| formula | symmetry | case | functional | Re(ñ) of the film at 193 nm | extinction coefficient κ of the film at a wavelength of 193 nm |
|---|---|---|---|---|---|
| orthorhombic PdTbAs | Pnma | gap: HSE06, wavelength: 193, period: 100, width: 30, height: 150 | r2SCAN, with independent particles | 2.09 | 1.93 |
| orthorhombic VMgO3 | Cmcm | gap: G0W0, wavelength: 193, period: 100, width: 30, height: 150 | r2SCAN+U with the gap of VASP's G0W0@r2SCAN, with independent particles | 2.49 | 0.58 |
| rhombohedral VTiN2 | R-3m | gap: HSE06, wavelength: 193, period: 100, width: 30, height: 150 | r2SCAN, with independent particles | 2.27 | 1.91 |
| monoclinic FeMgPr2O6 | C2/m | gap: own, wavelength: 193, period: 100, width: 30, height: 150 | r2SCAN, with independent particles | 2.54 | 0.53 |
| ZnTe | - | gap: G0W0, wavelength: 193, period: 100, width: 30, height: 150 | r2SCAN+rVV10 with the gap of G0W0@r2SCAN, with independent particles | 1.86 | 2.49 |
| BaRhBi | C2/m | gap: HSE06, wavelength: 193, period: 100, width: 30, height: 150 | r2SCAN, with independent particles | 1.52 | 1.84 |
| tetragonal IrLaAs | I4_1md | gap: HSE06, wavelength: 193, period: 100, width: 30, height: 150 | r2SCAN, with independent particles | 1.98 | 1.97 |
| monoclinic Nb5Se8 | C2/m | gap: HSE06, wavelength: 193, period: 100, width: 30, height: 150 | r2SCAN, with independent particles | 1.89 | 2.20 |
| Nd2Co2Al | Immm | gap: HSE06, wavelength: 193, period: 100, width: 30, height: 150 | PBEsol, with independent particles | 1.31 | 1.93 |
| orthorhombic AlAuY | Pnma | gap: HSE06, wavelength: 193, period: 100, width: 30, height: 150 | r2SCAN, with independent particles | 1.58 | 2.21 |
| hexagonal AlV4GeC2 | P-6m2 | gap: HSE06, wavelength: 193, period: 100, width: 30, height: 150 | r2SCAN, with independent particles | 2.00 | 3.04 |
| Pd3AgBi | P21/m | gap: HSE06, wavelength: 193, period: 100, width: 30, height: 150 | r2SCAN+rVV10, with independent particles | 1.45 | 1.57 |
| tetragonal TaTiGaO6 | P4_2nm | gap: own, wavelength: 193, period: 100, width: 30, height: 150 | r2SCAN, with independent particles | 2.00 | 1.13 |
| Cu2Ni3Se8 | C2/m | gap: HSE06, wavelength: 193, period: 100, width: 30, height: 150 | PBEsol, with independent particles | 1.89 | 1.70 |
| rhombohedral Sc2SiI2 | R-3m | gap: own, wavelength: 193, period: 100, width: 30, height: 150 | r2SCAN, with independent particles | 1.79 | 0.99 |
| hexagonal Al3Ir | P6_3/mmc | gap: HSE06, wavelength: 193, period: 100, width: 30, height: 150 | r2SCAN, with independent particles | 2.32 | 2.98 |
| tetragonal OsRb2O5 | I4mm | gap: own | r2SCAN with the gap of VASP's r2SCAN, with independent particles | 1.59 | 0.07 |
| Na3TiSe3 | C2/m | gap: own, wavelength: 193, period: 100, width: 30, height: 150 | r2SCAN+rVV10, with independent particles | 1.88 | 1.27 |
| tetragonal NbGaSr2O6 | I4/m | gap: HSE06, wavelength: 193, period: 100, width: 30, height: 175 | r2SCAN+U with the gap of HSE06, with independent particles | 2.16 | 1.23 |
| orthorhombic VCrO4 | - | gap: HSE06, wavelength: 193, period: 100, width: 30, height: 240 | r2SCAN+U with the gap of HSE06, with independent particles | 2.52 | 1.44 |
| orthorhombic Mo3Al2O12 | - | gap: HSE06, wavelength: 193, period: 100, width: 30, height: 100 | r2SCAN with the gap of HSE06, with independent particles | 2.24 | 1.18 |
| orthorhombic Sn3Ti7H2 | Cmmm | gap: HSE06, wavelength: 193, period: 100, width: 30, height: 150 | PBEsol, with independent particles | 1.75 | 2.22 |
| Y5Sc4GaGe3 | Cm | gap: HSE06, wavelength: 193, period: 100, width: 30, height: 150 | r2SCAN, with independent particles | 1.58 | 2.17 |
| Ba2UN3 | Cmme | gap: own, wavelength: 193, period: 100, width: 30, height: 150 | r2SCAN, with independent particles | 2.06 | 1.31 |
| triclinic V2CuO6 | P-1 | gap: own, wavelength: 193, period: 100, width: 30, height: 150 | r2SCAN+U, with independent particles | 1.80 | 1.54 |
| orthorhombic Sn2MnO6 | Pbcn | gap: HSE06, wavelength: 193, period: 100, width: 30, height: 150 | r2SCAN+U with the gap of HSE06, with independent particles | 1.93 | 1.23 |
| orthorhombic ZnGdSi3 | Cmmm | gap: HSE06, wavelength: 193, period: 100, width: 30, height: 150 | r2SCAN+rVV10, with independent particles | 1.01 | 2.42 |
| Tb5Ru2O12 | C2/m | gap: own, wavelength: 193, period: 100, width: 30, height: 150 | r2SCAN, with independent particles | 2.50 | 0.87 |
| orthorhombic ZnTi4O2 | Cmcm | gap: HSE06, wavelength: 193, period: 100, width: 30, height: 150 | r2SCAN, with independent particles | 1.11 | 1.48 |
| fluorite-type CoSi2 | - | gap: HSE06, wavelength: 193, period: 100, width: 30, height: 150 | PBEsol, with independent particles | 2.28 | 3.45 |
| monoclinic Co3Fe8 | C2/m | gap: HSE06, wavelength: 193, period: 100, width: 30, height: 150 | r2SCAN, with independent particles | 0.86 | 1.59 |
| SmFeAl4 | P21/m | gap: HSE06, wavelength: 193, period: 100, width: 30, height: 150 | r2SCAN, with independent particles | 1.06 | 2.38 |